formula, space group, case, theory, remark, surface energy per unit area [J/m^2], experimental value
Ni, -, "(001) surface, film thickness 8.8 Å", GGA-PBEsol, doubtful: it includes the strain energy of another functional's geometry, 2.64, "Ni (Fm-3m): mean surface energy 1.94 J/m² (at melting point, in vacuum, zero creep)"
C3Si5, R3m, "(11-20) surface, film thickness 6.4 Å", WC, doubtful: it includes the strain energy of another functional's geometry, 1.76, -
VNbCN, P3m1, "(11-20) surface, film thickness 5.8 Å", GGA-PBE, doubtful: it includes the strain energy of another functional's geometry, 2.76, -
TiVSi4, Amm2, "(010) surface, film thickness 3.5 Å", optB88-vdW, doubtful: it includes the strain energy of another functional's geometry, 2.05, -
V2Al5, P4/mbm, "(100) surface, film thickness 4.5 Å", PET-MAD-S 1.6 (machine-learned potential), -, 2.16, -
Ag2CuSn, P21/m, "(010) surface, 4.6 Å film", PET-OMAD-S (machine-learned potential), -, 0.83, -
ZrTiSi2, Pmc2_1, "(010) surface, film thickness 10.3 Å", GGA-PBEsol, -, 2.53, -
rock-salt RbH, Fm-3m, "(110) surface, 12.6 Å film", LDA, -, 0.36, -
Na, Pm-3n, "(001) surface, film thickness 7.5 Å", PET-OMAD-S (machine-learned potential), -, 0.22, "Na (bcc, Im-3m): mean surface energy 0.273 J/m² (polycrystal, ultrasonic measurement)"
Ni2HgSi, P4/mmm, "(110) surface, 12.1 Å film", GGA-PBE, -, 0.89, -
Zr4CAs4, I4/mmm, "(100) surface, film thickness 4.6 Å", GGA-PBE, doubtful: it includes the strain energy of another functional's geometry, 0.55, -
zinc-blende InP, F-43m, "(110) surface, 16.6 Å film", GGA-PBEsol, -, 0.68, "surface energy 0.86 J/m² (single crystal, (110) face, indentation bend fracture)"
NbWCN, P3m1, "(11-20) surface, film thickness 5.8 Å", r²SCAN, -, 3.44, -
LaCu2Sn2, P4/nmm, "(100) surface, film thickness 4.5 Å", PBE+D3(BJ), doubtful: it includes the strain energy of another functional's geometry, 1.18, -
InGaAlP3, Imm2, "(010) surface, film thickness 4.0 Å", PET-MAD-S 1.6 (machine-learned potential), -, 0.69, -
Y2O3, Pbcn, "(010) surface, film thickness 5.8 Å", GGA-PBE, -, 1.34, "Y2O3 (cubic, Ia-3): mean surface energy 1.66 J/m² (surface enthalpy)"